According to r2SCAN+D4, GeSbH4Cl3 (P1) has a formation energy of -0.35 eV per atom.
According to GGA-PBE, EuMg2Bi2 (P-3m1) has a formation energy of -0.58 eV per atom.
At the r2SCAN+rVV10 level, RbInSn2Se6 (Cmcm) shows a formation energy of -0.70 eV per atom.
According to r²SCAN, Co4NiPd (P-6) has a formation energy of 0.04 eV per atom.
At the r²SCAN level, PdCuBe2 (P4/mmm) shows a formation energy of -0.32 eV per atom.
At the r²SCAN level, CaCuN (P4/mmm) shows a formation energy of -0.57 eV per atom.
At the GGA-PBE level, CoPd (Pnma) shows a formation energy of 0.06 eV per atom.
According to r²SCAN, TbAu2In (Fm-3m) has a formation energy of -0.80 eV per atom.
According to r²SCAN, Pb2CdUO6 (P21/c) has a formation energy of -2.09 eV per atom.
According to GGA-PBE, BaNdTi2O6 (P4/mmm) has a formation energy of -3.13 eV per atom.
According to r²SCAN, AuInPb (P42/mmc) has a formation energy of -0.16 eV per atom.
According to r2SCAN+rVV10, CsCaCl3 (P63/mmc) has a formation energy of -2.63 eV per atom.
At the r2SCAN+rVV10 level, KMnH3 (P63/mmc) shows a formation energy of -0.20 eV per atom.
At the r²SCAN level, Ca5Ti2N6 (Cm) shows a formation energy of -1.41 eV per atom.
At the r2SCAN+rVV10 level, MnCr2O8 (P-3) shows a formation energy of -1.76 eV per atom.
At the r2SCAN+rVV10 level, RbFeBr3 (P63/mmc) shows a formation energy of -1.25 eV per atom.